crystal, case, method, remark, result
reaction of SiCl(CH3)3 with HI to form SiI(CH3)3 and HCl in the gas phase, -, r2SCAN-D4//ωB97X-D3(BJ), the same calculation in ωB97M-V missed its lab check on activation energies, ΔH‡(298 K) relative to separated reactants on the singlet surface 137.9 kJ/mol
NH3 on clean Ru(0001), molecularly adsorbed at 0.99 per nm², RPBE, -, shortest N-Ru bond length between adsorbate and surface 2.25 Å
"Si(100)-(2×1), with one H on each dimer atom", "etch step (*Si)2Si(OH)2 + HF(g) → (*Si)SiF(OH)2 + *SiH (HF breaking the Si-Si back bond; once the site has reacted with 1 H2O), 1.18 nm² cell", ωB97M-V//r2SCAN+rVV10, not checked against measurements, reactant adsorption energy before reaction (negative means binding) -0.41 eV; reaction energy referenced to the separated reactants -1.37 eV
H⁺ fragment ion production via e⁻ + GaH3(NH3) → GaH2(NH3) + H⁺ + 2e⁻ in the gas phase, -, CCSD(T)//ωB97X-D3(BJ), not checked against measurements, thermodynamic threshold (T = 0 K) 17.17 eV
the reaction CH3C(C)O* → CH3CC* + O* on Si-terminated MnP-type RhSi(011) (axes b < a < c), -, rev-vdW-DF2, this method missed its lab check, E_a from the adsorbed reactant 1.56 eV
amorphous In-Ga-Zn oxide (In:Ga:Zn = 1:1:4), "O atom (bonded to 4 Zn; 3.50 Å from the defect) at interstitial H (charge -1; as H on metal; nearest metals In at 1.8 Å, In at 2.0 Å, Zn at 3.0 Å, Zn at 3.0 Å and Zn at 3.2 Å)", r2SCAN, "not checked against measurements; a learned potential made the glass; usually not the lowest form at this charge; includes a lasting rearrangement of the glass; without the cell's charged background, about 0.2 eV higher per unit of positive charge; with the core hole its sign may differ", "O 1s binding energy shift without final-state effects, relative to the O average in the defect-free film 0.77 eV; initial-state O 1s core-level shift (CLS) from the same atom's binding energy in the pristine structure -0.02 eV"
InGaZnO4 with an amorphous structure, "O atom (bonded to 1 In, 1 Ga and 1 Zn; 2.70 Å from the defect) at an O vacancy holding one H (charge +1; as H on metal; the missing O was bonded to 2 Ga and 1 Zn; nearest metals Zn at 2.2 Å, Ga at 2.2 Å, Ga at 2.4 Å, Zn at 2.8 Å and Ga at 3.2 Å)", r2SCAN, "not checked against measurements; a learned potential made the glass; without the cell's charged background, about 0.2 eV higher per unit of positive charge; with the core hole its sign may differ", "O 1s binding energy shift without final-state effects, relative to the O average in the defect-free film -0.56 eV; initial-state O 1s core-level shift (CLS) from the same atom's binding energy in the pristine structure -0.27 eV"
SiF2 adsorbed on α-cristobalite SiO2(101) with 2.4 OSiMe3 and 2.4 OH per nm², "coverage 0.61 per nm², reacted: SiCH3F2 (with CH3 from the surface, on Si)", RPBE-D3//r2SCAN+rVV10, not checked against measurements; one of several forms of this termination; other products may be lower, adsorption energy of the reacted state relative to the gas-phase molecule (negative if exothermic) -1.42 eV